DFT results

orthorhombic antipolar HfO2 (space group No. 61, Pbca) containing yttrium on 6.25% of its cation sites and charge-balancing oxygen vacancies on 1.56% of its O sites, +3% biaxial strain relative to the polar phase's (001) plane, lowest-energy orientation for this phase, one Hf30Y2O63 SQS cell by PBEsol (remark: not checked against measurements) -> pseudocubic short-axis length 4.904 angstrom, second-longest pseudocubic lattice parameter 5.184 angstrom, longest pseudocubic lattice parameter 5.398 angstrom